Hf at the Gd position (Hf_{Gd}) in trigonal MgGdAg (space group P31m, no. 157) (1/9 substitution) was studied in DFT-PBEsol (remark: not the ground state), where its lattice parameter a equals 7.580 angstrom, its length of lattice vector c equals 4.118 angstrom, its avg. dopant–NN distance (11 neighbors) equals 3.153 angstrom and its change in cell volume per atom equals -2.067 %.
Within r2SCAN+rVV10, orthorhombic Mg2ZnSn5O8 (space group Pmm2, no. 25) is found to have a lattice parameter a of 5.452 angstrom, a lattice parameter b of 5.456 angstrom and a length of lattice vector c of 8.840 angstrom.
Within DFT-PBEsol, triclinic Ca2Au8Sn (space group P-1, no. 2) is found to have a lattice parameter a of 4.977 angstrom, a lattice parameter b of 5.663 angstrom and a length of lattice vector c of 8.435 angstrom.
Hf at the Ba position (Hf_{Ba}) in rhombohedral Ba2LaTaO6 (space group R-3, no. 148) (1/8 substitution) was studied in DFT-r2SCAN, where its lattice parameter a equals 6.140 angstrom, its length of lattice vector c equals 14.54 angstrom, its avg. dopant–NN distance (3 neighbors) equals 2.183 angstrom and its change in cell volume per atom equals -2.275 %.